First-principles data

At the PBEsol on r²SCAN+rVV10 geometries level, a substrate-free HfO$_{2}$ film 6 cation layers thick, cut parallel to the ($\bar{1}$11) plane of the monoclinic P21/c crystal (with 2 H2O taken up on each face, doped with 2 Gd for Hf and 1 O vacancy per 44 Å² cell, dopants in the outermost cation layer) (remark: not checked against measurements) shows a solution energy (taking up bixbyite Gd2O3 and giving off monoclinic HfO2) of -0.179 eV per Gd.